Calculations on TaNbMoWAs8 in Cm with PET-OMAD-S (machine-learned potential) yield an incompressibility of 139 GPa.

Calculations on the (100) surface of InAlN2 in Pmn21 (6.6 Å film) with LDA yield a conduction band minimum below the vacuum level of 4.56 eV.

With PET-OMAD-S (machine-learned potential), we obtain for the (010) surface of NbMo5 in Cmmm (13.3 Å slab) a surface energy σ of 3.04 J m⁻².

With HSE06, we obtain for alpha-NaAlO2 in R-3m a calculated minimum direct band gap of 6.775 eV.

With rev-vdW-DF2, we obtain for Tl substituting for Pb (site 3 of 3) in MgPb3O4 in P4mm (1 in 12) (remark: doubtful: the moment doesn't fit the electron count, so bands are partly filled on this k-mesh) a total magnetic moment per cell of 0.565 μB and a maximum site-projected spin moment of 0.058 μB.

With WC, we obtain for a two-dimensional (2D) nanosheet of Hf3SnS6Se2 (remark: doubtful: it includes the strain energy of another functional's geometry) a ΔE_mix vs. isostructural 2D Sn2S3Se and 2D Hf2S3Se of 42.02 meV/atom.

With r²SCAN, we obtain for the (11-20) surface of HgZnSeTe in P3m1 (6.5 Å slab) a conduction band minimum below the vacuum level of 4.08 eV.

Calculations on Cd3F2Br3Cl in Fmm2 with PBE yield a ΔEf of -1.30 eV per atom.

Calculations on YAl3N4 in Cm with PBEsol yield a V/N of 12.2 Å^3/atom.

Calculations on PdPt3Se4S4 in P-1 with PBEsol yield a volumetric mass density of 7.376 g/cc, a mean distance to the closest neighbouring atom of 2.287 Å, a lattice constant a of 5.544 Å, a lattice parameter b of 5.637 Å, a lattice constant c of 8.196 Å and a mean Pd–neighbor distance (4 nearest neighbors) of 2.370 Å.

With LDA, we obtain for the (001) surface of FeB-type TiSi in Pnma (9.9 Å film) a work function Φ of 4.32 eV.

Calculations on CoMoS2Se2 in Cm with MACE-MPA-0 (machine-learned potential) (remark: doubtful: it includes the strain energy of another functional's geometry) yield a ΔEf of -0.44 eV per atom.